When SrIr2 (Fd-3m) is calculated with vdW-DF-cx (remark: doubtful: the average over energy may be far from the value at the Fermi level itself, and can even change the other way), the mean density of states in a window of roughly ±0.4 eV centred on EF is 0.950 states/eV per atom. We ran GFN1-xTB (tight binding) on a N atom occupying a Se lattice site (NSe) (site 4 of 8) in NbW₂MoSe₈ (P3m1) (1 in 24) and found that its mean density of states in a window of roughly ±0.4 eV centred on EF is 0.394 states/eV per atom.